DFT results

## N atom adsorbed on Mo(110) at a N(CH3)2 precoverage of 4.5 nm⁻², surface cell area 1.12 nm²
rev-vdW-DF2 results
closest N(ads)–Mo(surf) contact: 1.96 Å

## dissociative ionization of gaseous Cr(CO)4(N2) by electron impact to give Cr(CO)4 + N2⁺ + 2 e⁻
ωB97M-V//ωB97X-D3(BJ) results
thermodynamic energy threshold E_thr at 0 K: 16.75 eV

## amorphous In-Ga-Zn oxide (In:Ga:Zn = 5:1:3), In atom (bonded to 6 O at 2.12 to 2.36 Å), defect-free, quenched sample 5
LAK on r2SCAN geometries results
remark: such values missed their lab check, which had only other elements; a learned potential made the glass
indium-115 quadrupolar coupling C_Q: 112 MHz

## a single Ge adatom on monolayer h-BN
rev-vdW-DF2 results
remark: not checked against measurements
adsorption energy referenced to the isolated gas-phase atom (negative if bound): -0.641 eV